LMBJ predicts that NbRb3SeTe3 in R3m ((0001)-plane biaxial strain: +2.4%) has a calculated band gap E_g of 1.71 eV. PBEsol gives barium vanadium palladium oxide (BaV2PdO8) in P-3 ((11-20)-plane biaxial strain: +2%) an elastic strain energy of 3.255 meV per atom and a mean biaxial stress (tension positive) of 1.820 GPa. r²SCAN predicts that L12 Co3Ti ((001)-plane biaxial strain: -0.75%) (remark: doubtful) has a volumetric mass density of 8.113 g cm⁻³, an average nearest-neighbor distance of 2.517 Å, a smallest first-neighbour distance of titanium of 2.517 Å, a distance from titanium to the furthest atom in its first coordination sphere of 2.542 Å and an out-of-plane strain ε_⊥ for the (001) orientation of 1.225 %. r²SCAN gives the Zr-Ir-Ga compound ZrIr2Ga in P4/mmm (remark: doubtful) a mean Fermi velocity ⟨v_F⟩ of 6.174 10⁵ m/s. rev-vdW-DF2 predicts that KInSe2 in P-3m1 (remark: without LO-TO splitting) has a highest optical phonon frequency at Γ of 191 cm^-1. HSE12 gives Ga4N3As in P3m1 (-1.5% biaxial strain in the (10-10) plane) a calculated band gap E_g of 0.00 eV. PBEsol gives barium ruthenium nitride (BaRuN) in P4_2/mmc an elastic modulus C33 of 119.6 GPa, an elastic modulus C44 of 29.48 GPa, a Poisson's ratio (Hill) of 0.305, a longitudinal sound speed in the polycrystalline material of 4.910 km s⁻¹, an aggregate shear-wave velocity V_S of 2.602 km s⁻¹ and a Θ_D (elastic) of 317.7 K. DD-RSH-CAM+SOC gives BClBrI in P2_1/m a calculated band gap E_g of 6.35 eV. r2SCAN+SOC gives BiZn3Sr3As2H3 in R3 an electron band mass of 0.12 m0. SevenNet-l3i5 (machine-learned potential) predicts that Hf2S in P63/mmc (+1.2% uniaxial strain along [11-20]) (remark: without LO-TO splitting) has a highest optical phonon frequency at Γ of 326 cm^-1. Stillinger-Weber (force field) predicts that Zn4S3Te in I-42m has an elastic modulus C44 of 41.56 GPa, a highest Gamma-point phonon wavenumber of the calculated cell of 446.2 cm^-1, a Poisson's ratio (Hill) of 0.320, a longitudinal sound speed in the polycrystalline material of 5.359 km s⁻¹, an aggregate shear-wave velocity V_S of 2.757 km s⁻¹ and a Θ_D (elastic) of 327.6 K. HSE06 predicts that the W-Mo-Sn compound WMoSn in I4/mmm (at a pressure of 3 GPa) has a calculated band gap E_g of 0.00 eV.